First-principles data

SbRh₃ [Pm3̄m, #221], -1.2% isotropic strain within the (001) plane by DFT-r2SCAN → D_calc 11.96 g/cm³, average nearest-neighbour interatomic distance 2.743 Å, shortest bond length from Sb to its first coordination sphere 2.743 Å, distance from antimony to the furthest atom in its first coordination sphere 2.776 Å, ε_zz (z normal to the (001) plane) 1.160 %
Na₂ZnMgF₆ [Fm3̄m, #225] by DFT-r2SCAN → wavenumber of the lowest-lying optical phonon at the Brillouin zone centre (negative if imaginary) -135.2 cm^-1, ε_∞ (isotropic average) 1.974, direction-averaged n(0) 1.405, refractive index difference n_e − n_o 0.000